Simulation summary

compound  symmetry  system  method  result
Ti3IrSi4  Pm, #6  -0.8% biaxial strain in the (001) plane  DFT (r2SCAN)  density of electronic states g(E) within roughly 0.2 eV on either side of the Fermi level 0.502 states/eV per atom; strain energy per atom 1.565 meV atom⁻¹; ⟨σ∥⟩ (tension positive) -2.011 GPa
PdCuAuSn  Pmm2, #25  -3.6% biaxial strain in the (100) plane  DFT-PBEsol  density of electronic states g(E) within roughly 0.2 eV on either side of the Fermi level 0.348 states/eV per atom; strain energy per atom 23.78 meV atom⁻¹; ⟨σ∥⟩ (tension positive) -7.213 GPa
B1 lanthanum monosulphide  -  -  DFT (r2SCAN)  density of electronic states g(E) within roughly 0.2 eV on either side of the Fermi level 0.553 states/eV per atom; average band velocity magnitude at EF 7.238 10⁵ m/s
Ru2Ir  P-3m1  -  vdW-DF-cx  density of electronic states g(E) within roughly 0.2 eV on either side of the Fermi level 0.968 states/eV per atom; average band velocity magnitude at EF 5.832 10⁵ m/s
HfC  P63/mmc  started as NiAs type  DFT (LDA)  density of electronic states g(E) within roughly 0.2 eV on either side of the Fermi level 0.231 states/eV per atom; average band velocity magnitude at EF 4.801 10⁵ m/s
hafnium(III) nitride  P6_3/mmc, #194  started as NiAs type  RPBE  density of electronic states g(E) within roughly 0.2 eV on either side of the Fermi level 0.366 states/eV per atom; average band velocity magnitude at EF 5.050 10⁵ m/s
NbSbBr  P3m1  -  WC  density of electronic states g(E) within roughly 0.2 eV on either side of the Fermi level 0.663 states/eV per atom; average band velocity magnitude at EF 3.618 10⁵ m/s
Ba3Al3SiGe2  R32, #155  +3% biaxial strain in the (0001) plane  DFT-PBE  density of electronic states g(E) within roughly 0.2 eV on either side of the Fermi level 0.574 states/eV per atom; ⟨σ∥⟩ (tension positive) 2.923 GPa